| Compound | System | Theory | Remark | Result |
|---|---|---|---|---|
| Ru(0001) (clean surface) | reaction Ta(NtBu)(NMe2)3 → Ta(NtBu)(NMe2)2* + NMe2* (Ta(NtBu)(NMe2)3 = (tert-butylimido)tris(dimethylamido)tantalum), 1.01 nm² of surface per supercell | RPBE//r2SCAN+rVV10 | not checked against measurements | reaction energy (from the separated reactants to the adsorbed products) 0.27 eV |
| *SiHCH3 → *SiCH3 + *H over Mo(110) | - | optB88-vdW//rev-vdW-DF2 | not checked against measurements | reaction energy (each species adsorbed separately) -0.38 eV |